Computed values

r2SCAN run on Ti3Pd4Ag (space group Pmma), zinc-on-palladium substitution (Zn_Pd) (site 2 of 2), 1/16 substitution finished: substitution energy = 0.65 eV
BEEF-vdW run on Co2WSi2 (space group I4/mmm), molybdenum-on-tungsten substitution (Mo_W), 1/5 substitution (remark: doubtful: it includes the strain energy of another functional's geometry) finished: substitution energy = -0.64 eV
PET-OMat-S (machine-learned potential) run on In3Al3P4As2 (space group P3m1), silicon-on-phosphorus substitution (Si_P) (site 4 of 4), 1/12 substitution finished: substitution energy = 1.82 eV
PBEsol+D3(BJ) run on Al2Se3 (space group I41md), In substituting for Al, 1 in 16 (remark: doubtful: it includes the strain energy of another functional's geometry) finished: substitution energy = 0.84 eV
SG4 run on Ba2Au4Sn3Sb (space group C222), cesium-on-barium substitution (Cs_Ba), 1/6 substitution (remark: doubtful: it includes the strain energy of another functional's geometry) finished: substitution energy = 2.12 eV
LDA run on MgCd2Hg2Te5 (space group F222), Bi substituting for Te (next to 4 Hg), 1 in 15 (remark: doubtful: it includes the strain energy of another functional's geometry) finished: substitution energy = 1.21 eV
PET-OMAD-S+D3(BJ) (machine-learned potential) run on rhombohedral Sb2Te3, boron-on-antimony substitution (B_Sb), 1/14 substitution finished: substitution energy = 2.42 eV
r2SCAN run on Mg3Zn8Al (space group R3m), gallium-on-aluminum substitution (Ga_Al), 1/4 substitution finished: substitution energy = 0.03 eV
PBEsol run on Zr6CI12 (space group R-3), Br substituting for I (3-fold site), 1 in 24 finished: substitution energy = -0.44 eV
PBEsol run on L10 NbIr, tungsten-on-iridium substitution (W_Ir), 1/16 substitution (remark: doubtful) finished: substitution energy = 1.97 eV
HSE06 run on CdHg3ZnS5 (space group Cm), Ga substituting for Hg (site 3 of 3), 1 in 9 (remark: doubtful) finished: substitution energy = -0.51 eV
LDA run on Sc3PdNi2 (space group P4/mmm), iron-on-nickel substitution (Fe_Ni), 1/8 substitution (remark: doubtful: it includes the strain energy of another functional's geometry) finished: substitution energy = 0.52 eV
r2SCAN run on Mg2ScSn (space group P4/mmm), antimony-on-tin substitution (Sb_Sn), 1/8 substitution finished: substitution energy = -0.12 eV
r2SCAN+D3(BJ) run on Cd4ZnSe2Te3 (space group C2), As substituting for Te (site 3 of 3), 1 in 9 (remark: doubtful: it includes the strain energy of another functional's geometry) finished: substitution energy = 1.55 eV
LDA run on ordered In0.6Al0.4Sb (space group R3m), gallium-on-aluminum substitution (Ga_Al) (site 2 of 2), 1/8 substitution (remark: doubtful: it includes the strain energy of another functional's geometry) finished: substitution energy = 0.11 eV
r2SCAN run on Ba4SrIn6 (space group P-6m2), gallium-on-indium substitution (Ga_In) (10-fold site), 1/18 substitution finished: substitution energy = 0.15 eV